{"formula": "KBiTi₂Se₆", "sg": "#123", "xc": "GGA-PBEsol", "remark": "doubtful: it includes the strain energy of another functional's geometry", "E_form [eV/atom]": -0.78}
{"formula": "titanium trisulfide", "sg": "#11", "case": "+1.5% biaxial strain in the (001) plane", "xc": "GFN1-xTB (tight binding)", "remark": "doubtful", "strain energy Es [meV per atom]": 3.365, "⟨σ∥⟩ (tension positive) [GPa]": 2.152}
{"formula": "LiCuInS3", "sg": "Imm2", "case": "at 4.5 GPa", "xc": "GGA-PBEsol", "density of states within about 0.2 eV of the Fermi energy [states/eV per atom]": 0.339}
{"formula": "Mn₂SeSO₈", "sg": "#38", "case": "+2% biaxial strain in the (001) plane", "xc": "r²SCAN", "effective mass of electrons [m_e]": 0.54}
{"formula": "GeSi₂N₄", "sg": "#6", "xc": "PBE+D3", "calculated bandgap [eV]": 3.92}
{"formula": "TaWS2Se2", "sg": "P3m1", "case": "-2.4% biaxial strain in the (0001) plane, other dimensions held", "xc": "vdW-DF-cx", "density of states within about 0.2 eV of the Fermi energy [states/eV per atom]": 0.441}
{"formula": "HfWMo₂N₄", "sg": "#156", "xc": "MACE-MPA-0 (machine-learned potential)", "bulk elastic modulus [GPa]": 341}
{"formula": "ordered Hf₀.₃₇₅Ti₀.₆₂₅Si", "sg": "#6", "case": "+0.5% biaxial strain in the (001) plane", "xc": "PET-MAD-S 1.6 (machine-learned potential)", "strain energy Es [meV per atom]": 0.723, "⟨σ∥⟩ (tension positive) [GPa]": 1.482}
{"formula": "LiC", "sg": "#71", "case": "-1.5% biaxial strain in the (100) plane", "xc": "GGA-PBE", "direction-averaged hole mass mh (harmonic mean) [m_e]": 1.801, "strain energy Es [meV per atom]": 2.521, "⟨σ∥⟩ (tension positive) [GPa]": -2.146}
{"formula": "Mo₂AlC MAX phase", "xc": "GGA-PBE", "calculated density [g/cm^3]": 7.172, "average distance from each atom to its closest neighbor [Å]": 2.287, "unit cell dimension a [Å]": 3.025, "cell length c [Å]": 13.49, "⟨dNN⟩ (Mo site, 3-fold coordination) [Å]": 2.120}
{"formula": "RhCo", "sg": "#187", "xc": "rev-vdW-DF2", "total magnetic moment per atom [μB/atom]": 1.18}
{"formula": "zinc-blende titanium monoantimonide", "experiment": "TiSb (P63/mmc): formation enthalpy -140.6 kJ/mol (combustion calorimetry)", "xc": "SCAN", "remark": "doubtful: it includes the strain energy of another functional's geometry", "E_form [eV/atom]": 0.23}
{"formula": "KMgSb", "sg": "#129", "case": "-3% biaxial strain in the (001) plane", "xc": "LDA", "εzz (z normal to the (001) plane) [%]": 2.333}
{"formula": "h-BN-type magnesia", "experiment": "MgO (rocksalt, Fm-3m): band gap 7.5 eV (approximate value)", "xc": "PBE+D3(BJ)", "calculated bandgap [eV]": 3.18}
{"formula": "Si5C3Ge2", "sg": "I-4m2", "case": "+3.6% uniaxial strain along [001]", "xc": "GGA-PBEsol", "volume per atom [Å3/atom]": 13.9}
{"formula": "As₂Se", "sg": "#141", "xc": "GGA-PBEsol", "unit cell dimension a [Å]": 6.927, "cell length c [Å]": 5.270, "calculated density [g/cm^3]": 6.009, "average distance from each atom to its closest neighbor [Å]": 2.628}
{"formula": "tin(II) fluoride", "sg": "#225", "xc": "PET-OMat-S (machine-learned potential)", "energy per atom referenced to the P41212 structure [meV per atom]": 69.47}
{"formula": "ordered InP₀.₈As₀.₂", "sg": "#44", "case": "-1.5% uniaxial strain along [010]", "xc": "GGA-PBE", "maximum distance from P to its first-shell neighbors [Å]": 2.588, "average transverse strain [%]": 0.397}
{"formula": "Ge5SiN8", "sg": "R-3m", "case": "-2.4% uniaxial strain along [1-100]", "xc": "LDA", "remark": "doubtful", "direction-averaged hole mass mh (harmonic mean) [m_e]": 0.786}
{"formula": "ordered Na₀.₅Li₀.₅Ba₃N", "sg": "#187", "xc": "PW91", "calculated bandgap [eV]": 0.00}
{"formula": "BiAlPAs", "sg": "#156", "xc": "PET-OMAD-S (machine-learned potential)", "C11 [GPa]": 68.63, "C12 [GPa]": 28.57, "C13 [GPa]": 33.68, "C33 [GPa]": 67.73, "C44 [GPa]": -19.96}
{"formula": "germanium monosulfide", "case": "2D sheet", "xc": "GGA-PBEsol", "remark": "doubtful: it relaxed to a cell whose proportions differ from the given one's by over 8%", "E_vac − E_VBM [eV]": 4.57}
{"formula": "MoPI", "sg": "#187", "case": "at 6 GPa", "xc": "PBE+D3(BJ)", "volume per atom [Å3/atom]": 18.5}
{"formula": "BaSnTi₂O₆", "sg": "#38", "xc": "SevenNet-0 (machine-learned potential)", "remark": "without LO-TO splitting", "highest optical phonon frequency at Γ [cm⁻¹]": 620}
{"formula": "InScBN3", "sg": "Cm", "xc": "GGA-PBEsol", "calculated density [g/cm^3]": 5.187, "average distance from each atom to its closest neighbor [Å]": 1.770, "unit cell dimension a [Å]": 10.55, "lattice constant b [Å]": 3.124, "cell length c [Å]": 4.561, "interaxial angle β in the conventional cell [°]": 115.1}
{"formula": "ordered Ba₀.₅Sr₀.₅ZrO₃", "sg": "#123", "case": "+4.5% shear strain between [100] and [001]", "xc": "PBE0@PBE", "calculated bandgap [eV]": 5.65}
{"formula": "Zr₂WHfSi₄", "sg": "#6", "xc": "SCAN", "volume per atom [Å3/atom]": 16.3}
{"formula": "ordered ZnSe₀.₇₅Te₀.₂₅", "sg": "#156", "xc": "GGA-PBEsol", "bulk elastic modulus [GPa]": 60}
{"formula": "manganese bismuth", "sg": "#194", "case": "-2.25% biaxial strain in the (11-20) plane", "xc": "GGA-PBE", "volume per atom [Å3/atom]": 23.3}
{"formula": "PbSnHfTiO₆", "sg": "#216", "xc": "LAK", "effective mass of electrons [m_e]": 0.87}
{"formula": "Ti2InN", "sg": "P63/mmc", "case": "-2.25% uniaxial strain along [11-20], other dimensions held", "experiment": "unstrained Ti2InN (Cr2AlC type, P63/mmc): band gap 0 eV (a metal, no gap)", "xc": "r²SCAN", "calculated bandgap [eV]": 0.00}
{"formula": "WMoSTe3", "sg": "P3m1", "xc": "rev-vdW-DF2", "remark": "without LO-TO splitting", "highest optical phonon frequency at Γ [cm⁻¹]": 386}